We ran r2SCAN with HSE06 band edges on a Bi substitutional on P in ordered In0.5Al0.5P (space group P-4m2) (in the growth that favours it most, with chemical potentials relative to the elements of 0 eV for Bi and -0.58 eV for P) (remark: not checked against measurements) and found that its formation energy (charge +2, Fermi level at VBM) is 1.12 eV, its formation energy (charge 0, Fermi level at VBM) is 1.19 eV and its energy of defect formation with the Fermi level at the gap centre is 1.19 eV.
When Ir diffusion by exchange with a vacancy in Al3Ru2 (space group I4/mmm) (on Al's site, paired with a vacancy of Al) is calculated with PBEsol on r2SCAN geometries (remark: not checked against measurements; an upper bound; activation energies built on it missed their lab check), the migration barrier within the (001) plane is 1.41 eV, the upper bound on the migration barrier for three-dimensional diffusion is 3.01 eV and the highest saddle-point energy for solute jumps, relative to the most stable solute–vacancy pair is 0.76 eV.
When a homobilayer of antiparallel GaSe-type GaTe in the AbbA CbbC configuration (sites lettered from the bottom, anions in capitals) is calculated with rev-vdW-DF2 (remark: not checked against measurements), the interlayer shear mode frequency in the rigid-layer approximation is 13.5 cm^-1 and the ω_LBM (rigid layers) is 20.1 cm^-1.
When S diffusion along the Σ7 (21-30)[0001] symmetric tilt grain boundary in hcp Ru is calculated with GGA-PBEsol (remark: the same calculation in r2SCAN missed its lab check), the S_Ru–V_Ru pair migration barrier along [0001] is 1.90 eV, the S_Ru–V_Ru pair migration barrier along [4-510] is 3.19 eV and the energy barrier for S interstitial or interstitialcy migration along [0001] is 1.13 eV.
When an F atom (bonded to Ta, and to Hf of the surface; F-Ta 2.05 Å, F-surface Hf 2.13 Å) of intact adsorbed TaF5 on monoclinic HfO2(-111) hydroxylated to 2.3 bridged and 2.3 terminal OH groups/nm² (coverage 0.76 per nm²) is calculated with HSE06 ΔSCF on r2SCAN+rVV10 geometries (remark: not checked against measurements; partly dissociated, with a bond stretched by over 18%; a bond of the surface opens), the E_B(F 1s) minus mean E_B of the 5 F bonded to Ta in gaseous TaF5 is -2.32 eV.
We ran transition-state theory on rev-vdW-DF2//r2SCAN+rVV10 on the reaction O-ZnCl* + H2O → O-Zn(OH)* + HCl (co-reactant's ligand exchange; following O-H* + ZnCl2 → O-ZnCl* + HCl; the grafted Zn is bonded to one O and one OH of the surface) on α-cristobalite SiO2(101) with 4.9 single silanols per nm² (1.63 nm² cell) (remark: r2SCAN+rVV10 missed its lab check on barriers; the products lie above the transition state) and found that its log10 k for the surface reaction of the adsorbed reactant (k in s⁻¹, 400 °C) is 3.7.
When a Zn atom (bonded to 4 O; 3.44 Å from the defect) at an O vacancy with one H 3.1 Å away (charge -1; as H on metal; the missing O was bonded to 1 Ga and 2 Zn; the metals nearest to the vacant site are Zn at 1.6 Å, Ga at 1.6 Å, Zn at 2.2 Å, Zn at 2.6 Å and In at 3.3 Å) in amorphous oxide with a metal composition of In:Ga:Zn = 2:1:1 is calculated with HSE06 on r2SCAN geometries (remark: such values missed their lab check; a learned potential made the glass; the structure isn't a minimum in HSE06; it may ionize in a larger cell; metals trap two of the electrons, and in HSE06 such forms are almost never as stable as charge +1), the ⁶⁷Zn quadrupolar coupling constant C_Q is -10.9 MHz.
We ran transition-state theory with Eckart tunneling on r2SCAN-D4//ωB97X-D3(BJ) on the gas-phase abstraction Ni(EtCp)2 + CH3 → Ni(cyclo[C(CH2CH2)CHCHCHCH])(EtCp) + CH4 (remark: not checked against measurements; spin-contaminated) and found that its base-10 logarithm of the limiting high-pressure rate constant k_∞ in cm³ molecule⁻¹ s⁻¹ at 100 °C is -18.6, its base-10 logarithm of the limiting high-pressure rate constant k_∞ in cm³ molecule⁻¹ s⁻¹ at 200 °C is -17.8, its base-10 logarithm of the limiting high-pressure rate constant k_∞ in cm³ molecule⁻¹ s⁻¹ at 300 °C is -17.1 and its base-10 logarithm of the limiting high-pressure rate constant k_∞ in cm³ molecule⁻¹ s⁻¹ at 400 °C is -16.6.
When hafnium-doped, cation-deficient ZnO, hexagonal BN-like polymorph with planarity enforced, 2.08% dopant and 2.08% compensating vacancies on cation sites (stress-free, one quasi-random Zn46HfO48 cell) is calculated with HSE06 on r2SCAN+rVV10 geometries (remark: not checked against measurements), the relative energy with respect to the wurtzite phase is 97.3 meV per formula unit.
When an ordered monolayer of the carboxylic acid C3H6O2 (R-COOH → RCOO* + H*, R = ethyl, H* on a surface anion) on adsorbate-free wurtzite-structure ZnO(10-10) (2.98 molecules per nm², 1 per cell) is calculated with rev-vdW-DF2 (remark: not checked against measurements), the grafting energy per molecule from the vapour onto the ungrafted surface (favourable when negative) is -2.42 eV and the grafting energy per unit area from the vapour onto the ungrafted surface (negative = favourable) is -7.2 eV/nm².
When monolayer Ga2SeTe2 in the α-In2Se3 structure with atomic sequence Se–Ga–Te–Ga–Te from bottom to top (the polar form is the one with its fourfold metal below, in the reversed form with its fourfold metal above, on the polar form's lattice) is calculated with HSE06 on r2SCAN+rVV10 geometries (remark: not checked against measurements; the polar form is unstable), the valence-band maximum (VBM) aligned to the vacuum above the slab (at a fraction 0.09 of the Γ→M line) is -4.514 eV and the CBM with respect to the top-surface vacuum level (at 0.91 of the distance from Γ to M) is -3.597 eV.
We ran r2SCAN ΔSCF on HSE06 geometries on a Si atom (bonded to 4 O at 1.58 to 1.73 Å; 2.6 Å from the defect's centre; 0.7 Å into the amorphous SiO2 from the interface) at an O vacancy (charge +2; 1.9 Å into the amorphous SiO2 from the interface) in a stack of monoclinic HfO2(001) on amorphous SiO2 (remark: atoms' shifts narrowly missed their lab check; one small model of the interface; includes a wider rearrangement of the stack; the frozen core made Si's shifts 12% too large in test molecules; not converged with the cell's size) and found that its Si 2p BE shift (reference: mean peak position inside the amorphous SiO2, defect absent) is -0.18 eV.
We ran PBEsol on HSE06 geometries on an Al substitutional paired with a S substitutional in diamond-cubic germanium (at the measured lattice, charge 0, spin 1/2, about C3v symmetry, nucleus: Ge with 3 Ge at 2.45 to 2.46 Å and 1 S at 2.51 Å, with the most spin, mean of 3 alike) (remark: the cell is far too small for this state; sensitive to the k-mesh) and found that its net unpaired spin inside the atomic Voronoi polyhedron is 0.083 electrons.
When a single niobium atom substituted into the rhodium lattice 1.2 Å beneath the (110) face is calculated with r2SCAN+rVV10 on rescaled rev-vdW-DF2 geometries (remark: the same calculation in rev-vdW-DF2 missed its lab check on pure metals), the substitutional energy of Nb at the Rh site (μ_Nb and μ_Rh from the pure solids) is -2.33 eV and the segregation energy relative to the equivalent site 5.2 Å below the surface (negative if this site is favored) is -0.31 eV.
We ran r2SCAN with half a core hole on an O atom (neighbours Ga at 1.79 Å (which has 4 O), Zn at 1.97 Å (4 O), In at 2.06 Å (5 O); 2.7 Å from the defect) at an O vacancy (charge +2; the missing O was bonded to 2 Ga and 1 Zn; nearest metals Zn at 2.6 Å, Ga at 2.9 Å, Ga at 3.0 Å, Zn at 3.1 Å and Zn at 3.2 Å) in amorphous oxide with a metal composition of In:Ga:Zn = 1:1:2 (remark: such values missed their lab check; a learned potential made the glass; includes a lasting rearrangement of the glass) and found that its O K-edge NEXAFS onset shift referenced to the same atom without the defect is -0.05 eV and its E_centroid(with defect) − E_centroid(without defect) for the same atom's O K-edge absorption is -0.18 eV.
We ran harmonic transition-state theory on r2SCAN+rVV10//rev-vdW-DF2 on the reaction Si2Cl6* → SiCl2SiCl3* + Cl* on Co/Si-terminated CoSi(100) precovered with 3.4 PF3 per nm² (1.17 nm² cell) (remark: the same calculation in rev-vdW-DF2 missed its lab check on clean surfaces' barriers; the slab's lower magnetic state isn't used; may be too fast, as any rise to the separated fragments isn't counted) and found that its base-10 logarithm of the forward reaction rate constant in s⁻¹ at 200 °C is 11.0, its base-10 logarithm of the forward reaction rate constant in s⁻¹ at 300 °C is 11.3, its base-10 logarithm of the forward reaction rate constant in s⁻¹ at 400 °C is 11.5 and its log10 of the probability of reaction per impinging gas molecule at 300 °C, provided the layer does not block it is 0.0.
When an O atom (bonded to 3 In; 3.05 Å from the defect) at interstitial H (charge +1; as a hydroxyl; nearest metals Zn at 2.5 Å, In at 2.8 Å, In at 2.9 Å, In at 3.0 Å and In at 3.0 Å) in amorphous In-Ga-Zn oxide (In:Ga:Zn = 10:1:1) is calculated with LAK on r2SCAN geometries (remark: such values missed their lab check; a learned potential made the glass; the structure isn't a minimum in HSE06; includes a lasting rearrangement of the glass), the C_Q (e²qQ/h) of ¹⁷O is 3.17 MHz.
When interstitial F in α-calcium difluoride (net spin 1 μB at charge 0 and 0 μB at charge -1) is calculated with DD-r2SCAN (remark: such barriers missed their lab check, and real ones can be far lower), the Marcus barrier for hole capture in charge state -1 is 0.31 eV.
When a Sr substitutional on Hf in ordered Hf0.5Zr0.5O2 (space group Pc) (polar orthorhombic phase, Hf and Zr in alternate (001) planes, charge -1, spin 1/2, about C1 symmetry, nucleus: O with 1 O at 2.08 Å, 2 Zr at 2.19 to 2.35 Å and 2 Hf at 2.20 to 2.25 Å, 2.08 Å from the atom with the most spin) is calculated with PBEsol on HSE06 geometries (remark: this charge is never the stable one), the Fermi contact hyperfine coupling a_iso of ¹⁷O is -51.8 MHz, the uniaxial hyperfine constant b of the oxygen-17 nucleus (A∥ = a + 2b) is -54.5 MHz, the ¹⁷O nuclear quadrupole coupling e²Qq/h is -4.98 MHz and the net unpaired spin inside the atomic Voronoi polyhedron is 0.343 electrons.
We ran DD-PBE0 on HSE06 geometries on Ge on Al's site next to Zn on Al's site in alpha-Al2O3 (space group R-3c) (charge +1, spin 1/2, about C1 symmetry, nucleus: Al with 6 O at 1.85 to 1.95 Å, 1.86 Å from the atom with the most spin) (remark: the isotropic part lacks core polarization) and found that its a_iso(²⁷Al) is -11.6 MHz and its ²⁷Al dipolar hyperfine coupling b (A_∥ = a_iso + 2b) is -0.41 MHz.
We ran PBEsol on HSE06 geometries on a Mg substitutional on B paired with a N-site vacancy in boron nitride (space group F-43m) (charge -1, spin 1/2, about Cs symmetry, nucleus: B with 3 N at 1.52 to 1.61 Å, 2.75 Å from the atom with the most spin, mean of 2 alike) and found that its isotropic hyperfine parameter a for ¹¹B is 48.4 MHz, its dipolar hyperfine coupling T of ¹¹B (A∥ = a_iso + 2T) is 5.99 MHz, its boron-11 quadrupole coupling constant (QCC) is -0.70 MHz and its net unpaired spin inside the atomic Voronoi polyhedron is 0.086 electrons.
When the ligand transfer F* + Ga(NMe2)3 → NMe2* + GaF(NMe2)2, which hands NMe2 to the added Al atom (originally bonded to 5 F) on α-AlF3 (01-12) surface with one additional AlF3 unit on it (1.92 nm² cell) is calculated with ωB97M-V//r2SCAN+rVV10 (remark: not checked against measurements; the product has a lower form), the E_rxn, isolated reactants to isolated products is 0.68 eV and the reaction energy of the product desorption step is 2.92 eV.
When a C atom (in C5H16NSi2; bonded to 3 H and Si; one of 5 alike) of reacted SiMe3(NHSiMe3) (split into C5H16NSi2 (on Ru) and CH3 (on Ru)) on clean RuAl(110) (coverage 1.00 per nm²) is calculated with PBEsol ΔSCF on r2SCAN+rVV10 geometries (remark: not checked against measurements; other products may be lower), the core-level C 1s binding-energy shift (relative to C bonded to 3 H and Si in gaseous SiMe3(NHSiMe3), after adding the adsorbate-free surface's work function) is -0.73 eV.
We ran HSE on a Se substitutional on O in β-gallium sesquioxide (charge +1, spin 1/2, on the O site with 3 Ga at a mean 1.91 Å, about C1 symmetry, nucleus: Ga with 5 O at 1.91 to 2.07 Å and 1 Se at 2.51 Å, 2.51 Å from the atom with the most spin) (remark: this charge is never the stable one; the isotropic part lacks core polarization) and found that its smallest-magnitude principal value of the ⁶⁹Ga hyperfine tensor is 19.8 MHz, its gallium-69 hyperfine parameter along the principal axis of second-strongest coupling is 20.8 MHz and its ⁶⁹Ga A-tensor eigenvalue of largest magnitude is 55.0 MHz.